Calculated properties

SnSi7 (P3m1) was studied in DFT (PBEsol), where its density of states N(E) averaged over approximately EF ± 0.2 eV equals 0.111 states/eV per atom.

Within MACE-MPA-0 (machine-learned potential), rhombohedral As1 C1 Ca1 N1 (R3m) is found to have a single-crystal elastic constant C11 of 48.82 GPa, a single-crystal elastic constant C12 of 29.29 GPa, a single-crystal elastic constant C13 of 36.12 GPa, a single-crystal elastic constant C33 of 83.71 GPa and a single-crystal elastic constant C44 of -7.44 GPa.

Within DFT (r2SCAN), trigonal Al1 As2 Ga2 P1 (P3m1) is found to have a length of lattice vector a of 3.960 angstrom, a lattice constant c of 9.703 angstrom, a theoretical density of 4.375 g cm⁻³ and a ⟨dNN⟩ of 2.410 angstrom.

Within DFT (r2SCAN), monoclinic Fe1 O3 Zn2 (C2/c) is found to have a magnetization M of 0.00 μ_B/atom.

trigonal Al1 Ga1 N2 (P3m1) (-1.6% (0001) biaxial strain) was studied in DFT (r2SCAN), where its mh* (harmonic average over directions) equals 0.680 mₑ, its E_strained − E_unstrained equals 8.700 meV/atom and its average in-plane stress (σxx + σyy)/2 (tensile > 0) equals -7.910 GPa.

Within DFT (r2SCAN), trigonal C1 Hf1 N5 V5 (P3m1) ((0001) plane strained biaxially by -3.6%, remaining dimensions unchanged) is found to have a calculated band gap of 0.00 eV.

Rh2O3(II)-type In2O3 (+1.5% (001) biaxial strain) was studied in DFT (PBE), where its E_strained − E_unstrained equals 4.375 meV/atom and its average in-plane stress (σxx + σyy)/2 (tensile > 0) equals 3.807 GPa.

tetragonal S1 Se1 Zn2 (P-4m2) (-1.5% strain along the [100] axis, no transverse cell relaxation) was studied in Stillinger-Weber (force field) (remark: without LO-TO splitting), where its top zone-centre optical mode equals 448 cm-1.

monoclinic Mo1 Te8 W3 (Pm) was studied in PBE+D3(BJ), where its volume equals 24.4 Å3/atom.

Within PET-OMAD-S (machine-learned potential), AuAg12In3 (Pmmm) (-0.8% uniaxial strain along [010]) is found to have a volume of 17.4 Å3/atom.

monoclinic P2 Pd1 (C2/c) (+1.5% (001) biaxial strain) was studied in DFT-LDA, where its lowest zone-centre optic mode frequency (negative when imaginary) equals 120.5 cm-1.

orthorhombic Si8 Ta3 Ti1 (C222) (under uniaxial strain of -1.2% in the [010] direction) was studied in WC, where its density of states N(E) averaged over approximately EF ± 0.4 eV equals 0.311 states/eV per atom, its E_strained − E_unstrained equals 2.061 meV/atom and its tension-positive uniaxial stress equals -3.852 GPa.